Calculated properties

RPBE run on Cu diffusion along the Σ3 (111)[1-10] symmetric tilt grain boundary in fcc Al (remark: the same calculation in r2SCAN missed its lab check) finished: activation energy including any defect formation (along [1-10]) = 1.00 eV, activation energy including any defect formation (along [11-2]) = 1.00 eV, activation energy in the easiest direction minus the bulk's = -0.14 eV, activation energy in the easiest direction minus the bulk's, plus the segregation energy = -0.13 eV
r²SCAN run on N diffusion along the Σ3 (112)[1-10] symmetric tilt grain boundary in bcc Mo (remark: this method missed its lab check) finished: activation energy including any defect formation (along [1-10]) = 1.66 eV, activation energy including any defect formation (along [11-1]) = 1.79 eV, activation energy in the easiest direction minus the bulk's = 0.87 eV, activation energy in the easiest direction minus the bulk's, plus the segregation energy = -0.59 eV
GGA-PBEsol run on lattice diffusion of Ge in fcc Cu (remark: the same calculation in r2SCAN missed its lab check) finished: activation energy including any defect formation = 1.88 eV
RPBE run on lattice diffusion of Cu in fcc Au (remark: the same calculation in r2SCAN missed its lab check) finished: activation energy including any defect formation = 0.79 eV
RPBE run on O diffusion along the [1-100] symmetric tilt boundary with a (11-21) boundary plane in hcp Ru (remark: the same calculation in r2SCAN missed its lab check) finished: activation energy including any defect formation (along [1-100]) = 0.88 eV, activation energy including any defect formation (along [11-2-6]) = 0.88 eV, activation energy in the easiest direction minus the bulk's = -0.10 eV, activation energy in the easiest direction minus the bulk's, plus the segregation energy = -0.67 eV
RPBE run on diffusive transport of B in a bulk bcc W matrix (remark: the same calculation in r2SCAN missed its lab check) finished: activation energy including any defect formation = 1.57 eV
r²SCAN run on Rh self-diffusion along the Σ3 (111)[1-10] symmetric tilt grain boundary in fcc Rh (remark: this method missed its lab check) finished: activation energy including any defect formation (along [1-10]) = 3.27 eV, activation energy including any defect formation (along [11-2]) = 3.27 eV, activation energy in the easiest direction minus the bulk's = -0.43 eV
rev-vdW-DF2 run on Ir bulk self-diffusion (remark: the same calculation in r2SCAN missed its lab check) finished: activation energy including any defect formation = 4.38 eV